{"formula": "rhombohedral TlGaF6", "sg": "R-3, no. 148", "case": "Hg-for-Tl substitution (HgTl), 1 in every 4 substituted", "xc": "hybrid DFT (HSE06)", "calculated widest DOS gap near the Fermi level EF [eV]": 3.400, "calculated HOMO-LUMO energy gap ΔEHL [eV]": 0.000, "total spin moment ms of the cell [μB]": 1, "maximum atom-resolved spin moment [μB]": 0.317}
{"formula": "InGaAsSb", "sg": "P3m1", "case": "Pb substituting for In, 1 in 9", "xc": "SCAN+rVV10", "remark": "doubtful: it includes the strain energy of another functional's geometry", "ΔE_sub [eV]": 1.12}
{"formula": "monoclinic Pb4Sn3Se2Te5", "sg": "Cm, no. 8", "case": "In-for-Pb substitution (InPb) (site 4 of 4), 1 in every 12 substituted", "xc": "DFT (r2SCAN)", "a-axis length [Å]": 7.761, "lattice constant b [Å]": 4.487, "unit-cell parameter c [Å]": 25.83, "mean dopant-site bond length (CN = 6) [Å]": 3.194, "relative variation of the volume per atom [%]": -0.694}
{"formula": "tetragonal YRuSi", "sg": "P4/nmm, no. 129", "case": "neutral Y-on-Ru antisite (YRu), 24-atom host supercell", "xc": "hybrid DFT (HSE06)", "density of states within about 0.4 eV of the Fermi energy [states/eV per atom]": 0.461}
{"formula": "Hf3Zr3FeBi2", "sg": "P-62m", "xc": "hybrid DFT (HSE06)", "density of states within about 0.4 eV of the Fermi energy [states/eV per atom]": 0.582, "shear modulus (VRH average) [GPa]": 68.31, "Hill-averaged Young's modulus [GPa]": 172.1, "elastic tensor component C11 [GPa]": 198.8, "elastic tensor component C12 [GPa]": 89.03, "elastic tensor component C13 [GPa]": 78.02}
{"formula": "PdPt3Te3Se5", "sg": "R3", "xc": "SCAN", "remark": "doubtful: it includes the strain energy of another functional's geometry", "formation energy from the elements [eV/atom]": -0.29}
{"formula": "orthorhombic LaAlGe2", "sg": "Cmcm, no. 63", "xc": "DFT (r2SCAN)", "formation energy from the elements [eV/atom]": -0.56}
{"formula": "hexagonal Au2Sn3", "sg": "P63/mmc, no. 194", "case": "neutral Au-site vacancy (VAu), tin-rich, 40 atoms/cell", "xc": "OFR2", "remark": "doubtful: it includes the strain energy of another functional's geometry", "formation energy [eV]": 0.55}
{"formula": "hexagonal Ti4AlSiN2", "sg": "P-6m2, no. 187", "case": "neutral N-site vacancy (VN), vs. pure elements, 32 atoms/cell", "xc": "SevenNet-l3i5 (machine-learned potential)", "formation energy [eV]": 3.84}
{"formula": "monoclinic ZrPt2Se4Te2", "sg": "Cm, no. 8", "case": "sheet, 1 layer thick", "xc": "HSE06+D3(BJ)", "remark": "doubtful", "ionization potential [eV]": 5.05}
{"formula": "monoclinic ordered Hg0.2Zn0.8Se0.2Te0.8(010)", "sg": "Cm, no. 8", "case": "t_film = 6.4 Å", "xc": "DFT (PBEsol)", "electron affinity (EA) [eV]": 3.70}
{"formula": "tetragonal Pt9Zn2Sn", "sg": "P4/mmm, no. 123", "case": "neutral Zn-site vacancy (VZn), vs. pure elements, 24 atoms/cell", "xc": "r2SCAN+SOC", "remark": "doubtful: it includes the strain energy of another functional's geometry", "formation energy [eV]": 2.27}
{"formula": "rhombohedral BaMoF6(11-20)", "sg": "R-3m, no. 166", "case": "t_film = 11.2 Å", "xc": "hybrid DFT (HSE06)", "ionization potential [eV]": 6.66}
{"formula": "NbMo3Se8", "sg": "P-6m2", "case": "As substituting for Se (site 2 of 4), 1 in 24", "xc": "SevenNet-l3i5 (machine-learned potential)", "remark": "doubtful: it includes the strain energy of another functional's geometry", "ΔE_sub [eV]": 0.80}
{"formula": "trigonal Nb2W2CN3", "sg": "P3m1, no. 156", "xc": "M11-L", "density of states within about 0.4 eV of the Fermi energy [states/eV per atom]": 0.277}
{"formula": "rhombohedral Ba2LaTaO6", "sg": "R-3, no. 148", "case": "Zr-for-Ba substitution (ZrBa), 1 in every 8 substituted", "xc": "hybrid DFT (HSE06)", "remark": "doubtful: it includes the strain energy of another functional's geometry", "ΔE_sub [eV]": 3.14}
{"formula": "tetragonal TiAg4", "sg": "I4/m, no. 87", "xc": "SevenNet-l3i5 (machine-learned potential)", "formation energy from the elements [eV/atom]": 0.05}
{"formula": "cubic Mg2AuAg(110)", "sg": "Fm-3m, no. 225", "case": "t_film = 13.8 Å", "xc": "r2SCAN+SOC", "work function φ [eV]": 4.10}
{"formula": "monoclinic In5As3S3", "sg": "Pm, no. 6", "case": "Sn-for-In substitution (SnIn) (next to 4 As), 1 in every 15 substituted", "xc": "hybrid DFT (HSE06)", "remark": "doubtful", "ΔE_sub [eV]": 1.38}
{"formula": "orthorhombic TaNi2Te2", "sg": "Pnma, no. 62", "xc": "PBEsol+DMFT", "maximum long-time d-shell magnetic moment in the paramagnetic phase [μB]": 0.070, "max. d-shell μ_inst [μB]": 1.014, "quasiparticle mass renormalization": 1.184}
{"formula": "monoclinic LiTlZnSe2(010)", "sg": "C2/m, no. 12", "case": "t_film = 4.1 Å", "xc": "HSE12+SOC", "calculated minimum vertical band gap [eV]": 3.206}
{"formula": "rhombohedral SnGeO3", "sg": "R-3, no. 148", "xc": "DFT (LDA)", "calculated bandgap energy [eV]": 2.02}
{"formula": "tetragonal ordered Hf2Sn0.5Ge0.5(101)", "sg": "P4/mcc, no. 124", "case": "t_film = 6.3 Å", "xc": "DFT (r2SCAN)", "work function φ [eV]": 3.56}
{"formula": "antiperovskite Co4N", "case": "Zn-for-Co substitution (ZnCo) (12-fold site), 1 in every 32 substituted", "xc": "DFT (r2SCAN)", "density of states within about 0.4 eV of the Fermi energy [states/eV per atom]": 0.849, "spin polarisation of the electronic states near the Fermi level [%]": -77.03, "total spin moment ms of the cell [μB]": 51.03, "maximum atom-resolved spin moment [μB]": 2.097}
{"formula": "W2Mo7Pt3", "sg": "Pm", "case": "neutral Pt-on-Mo antisite (site 1 of 4), 24-atom cell", "xc": "DFT (PBEsol)", "mean outward relaxation of the nearest neighbours around the defect [Å]": -0.002, "maximum host-atom displacement [Å]": 0.068}
{"formula": "trigonal In3Cu2Co2Sb3(11-20)", "sg": "P3m1, no. 156", "case": "t_film = 6.2 Å", "xc": "DFT (LDA)", "remark": "doubtful: it includes the strain energy of another functional's geometry", "surface formation energy [J/m²]": 0.93}
{"formula": "rhombohedral Sc4AgZn2In", "sg": "R-3m, no. 166", "case": "Sn-for-Zn substitution (SnZn), 1 in every 8 substituted", "xc": "hybrid DFT (HSE06)", "density of states within about 0.4 eV of the Fermi energy [states/eV per atom]": 0.530}
{"formula": "Cu15In4", "sg": "P4/mmm", "case": "Pb substituting for In (site 1 of 2), 12.5% Pb", "xc": "DFT (PBEsol)", "remark": "doubtful", "density of states within about 0.4 eV of the Fermi energy [states/eV per atom]": 0.338}
{"formula": "tetragonal CaPd2GaGe(100)", "sg": "P4/nmm, no. 129", "case": "t_film = 4.2 Å", "xc": "DFT (r2SCAN)", "surface formation energy [J/m²]": 1.02}
{"formula": "tetragonal ScCo2NiC", "sg": "P4/mmm, no. 123", "case": "neutral C-on-Ni antisite (CNi), 30-atom host supercell", "xc": "MGGAC", "density of states within about 0.4 eV of the Fermi energy [states/eV per atom]": 0.595}
{"formula": "LaPbSbO6", "sg": "P312", "case": "(11-20) surface, 8.2 Å film", "xc": "r2SCAN+rVV10", "electron affinity (EA) [eV]": 4.97}
{"formula": "orthorhombic Ag2GeSbS4", "sg": "Pmn21, no. 31", "case": "As-for-S substitution (AsS) (site 2 of 3), 1 in every 16 substituted", "xc": "SOGGA", "remark": "doubtful: the cells may differ in a second way, such as a distortion that only some of them made, so their differences needn't come from the stated change", "density of states within about 0.4 eV of the Fermi energy [states/eV per atom]": 0.157}